DFT results

We ran r2SCAN on MoMnP (space group P-62m) and found that its Weiss constant θ is 43 K.

When Li4OsTcO6 (space group C2, monoclinic) is calculated with r2SCAN, the Weiss constant θ is -57 K.

When Sr3Co2TaO9 (space group C2, monoclinic) is calculated with r2SCAN, the Weiss constant θ is 220 K.

We ran r2SCAN on Sc2Mn3Rh (space group P63/mmc) and found that its Weiss constant θ is -911 K.

We ran r2SCAN on YScIn (space group I4mm, tetragonal) and found that its Weiss constant θ is 402 K.

We ran r2SCAN on Sc2CrHfS6 (space group R3, rhombohedral) and found that its Weiss constant θ is 3.3 K.

We ran r2SCAN+U on EuRhSiN (space group P4/nmm) and found that its Weiss constant θ is 52 K.

When CsKEu2Sb2 (space group P4mm) is calculated with r2SCAN+U, the Weiss constant θ is -12 K.